Calculated properties

| Compound | Symmetry | Theory | Result |
|---|---|---|---|
| Ca2CrSbO6 | P21/c | r2SCAN+U | elastic modulus c44 111 GPa; elastic modulus c55 92.8 GPa; elastic modulus c66 105 GPa; elastic modulus c15 0.3 GPa; elastic modulus c25 -1.6 GPa; elastic modulus c35 5.5 GPa |
| Ba3LaMn2O8 | Amm2 | HSE06 | theoretical bandgap energy 0.0 eV |